IrCoAl4 (space group Cmmm), +0.75% uniaxial strain along [100]; AM05; average DOS within approximately ±0.2 eV of the Fermi level 0.426 states/eV per atom